Si: silicon with 2 B and 1 F added, and 1 Si removed, in charge state −1, structure dcbb18 by PBEsol -> energy from the start -0.54 eV